DFT results

| Compound | Case | Method | Remark | C_Q (e²qQ/h) of ¹¹⁵In [MHz] |
|---|---|---|---|---|
| low-density a-InGaZnO<sub>4</sub> model with ρ = 5.24 g·cm⁻³ | In atom (bonded to 5 O at 2.04 to 2.42 Å), no defects, quench #1 | HSE06 on r2SCAN geometries | such values missed their lab check, which had only other elements; a learned potential made the glass | 223 |